Simulation summary

Co3Ni4Pt2 [C2/m] by r²SCAN -> average Co Bader charge 0.36 e, average Ni Bader charge 0.12 e, average Pt Bader charge -0.78 e
Sc4Ru2CuAl [R-3m] by r²SCAN -> average Sc Bader charge 1.48 e, average Ru Bader charge -2.06 e, average Cu Bader charge -1.14 e, average Al Bader charge -0.65 e